According to r²SCAN+rVV10, K4Pa3USe8 in R-3m, no. 166 has a Pa-6d N(E_F) per eV per Pa atom of 0.42, a Pa-5f N(E_F) per eV per Pa atom of 1.03, a U-6d N(E_F) per eV per U atom of 0.57, a U-5f N(E_F) per eV per U atom of 0.31 and a Se-4p N(E_F) per eV per Se atom of 0.041.
According to hybrid DFT (HSE06), Ag2CdSiTeSe3 in Cm has a calculated minimum direct band gap of 1.26 eV, a calculated band-gap energy (incl. SOC) of 1.19 eV and a calculated lowest direct energy gap with spin–orbit effects of 1.19 eV.